Computed values

Calculations on Cu$_{2}$GaAlO$_{4}$ (space group P-3m1) (+1% uniaxial strain along [0001]) with revPBE+D3(BJ) (remark: doubtful) yield a directional harmonic mean hole mass ⟨1/m$_{h}$*⟩⁻¹ of 1.815 m_0.

Calculations on FeNbSe4 (space group Cm) (+1% biaxial strain in the (100) plane, other dimensions held) with PBE+D3(BJ) yield a N(E$_{F}$) of 0.313 states/eV per atom, a total energy per atom referenced to zero strain of 2.173 meV/atom and a mean biaxial stress (tension positive) of 1.754 GPa.

Calculations on tetragonal LaOF (space group P4/nmm) (-1.2% uniaxial strain along [110]) with PBE+D3 yield a total energy per atom referenced to zero strain of 1.286 meV/atom and an applied uniaxial stress (σ > 0 for tension) of -2.135 GPa.

With GGA-PBEsol, we obtain for corundum-type indium oxide (space group R-3c) (+1.5% shear strain between [1-100] and [0001]) a calculated band gap E$_{g}$ of 1.10 eV. As measured, unstrained In2O3 (corundum type, R-3c) has a band gap of 3.0 eV (approximate).

Calculations on W$_{3}$MoC$_{4}$ (space group Amm2) (+2.25% uniaxial strain along [100]) with GGA-PBE yield a calculated band gap E$_{g}$ of 0.00 eV.

With GGA-PBE, we obtain for EuCaHfTiO$_{6}$ (space group F-43m) a maximum local spin moment of 6.561 Bohr magnetons.

With PBE+U, we obtain for BaSrNi$_{3}$F$_{10}$ (space group C2/m) a net magnetization of 0.00 μ_B/atom.

Calculations on Zn$_{2}$GaAl$_{3}$O$_{8}$ (space group Cm) with GGA-PBE yield a mean atomic volume of 10.3 Å³ per atom.

Calculations on 2H-CuScO2 (space group P63/mmc) with MACE-MPA-0 (machine-learned potential) yield a lowest zone-center optical phonon frequency (negative if imaginary) of 40.39 cm⁻¹.

Calculations on GeSiO$_{4}$ (space group Cmmm) (+2% uniaxial strain along [100], other dimensions held) with revPBE+D3(BJ) yield a calculated direct band gap of 2.574 eV.

With DFT-LDA, we obtain for TaNbAl$_{6}$ (space group C2/m) a mean density of states in a window of roughly ±0.2 eV centred on E$_{F}$ of 0.139 states/eV per atom.

Calculations on PtNiGeSi (space group P2$_{1}$/m) with SevenNet-l3i5 (machine-learned potential) yield a mean atomic volume of 14.6 Å³ per atom.

With SevenNet-0 (machine-learned potential), we obtain for SrZrGaSb (space group Amm2) (-2% uniaxial strain along [100]) (remark: doubtful: it relaxed to a cell whose proportions differ from the given one's by over 8%) a mean atomic volume of 27.9 Å³ per atom.

With GGA-PBE, we obtain for Nb4AlC3 (space group P63/mmc) (+1.2% shear strain between [1-100] and [11-20]) a mean NN distance of 2.279 Å, a minimum first-shell distance around C of 2.159 Å and a maximum first-shell C–neighbour separation r$_{max}$ of 2.261 Å.

Calculations on TaNbCN (space group P3m1) (-0.5% biaxial strain in the (0001) plane) with GGA-PBE yield a mean atomic volume of 10.9 Å³ per atom.

With HSE06@PBE, we obtain for Mo$_{4}$S$_{5}$Se$_{3}$ (space group P3m1) (+2% biaxial strain in the (0001) plane) a calculated band gap E$_{g}$ of 0.69 eV.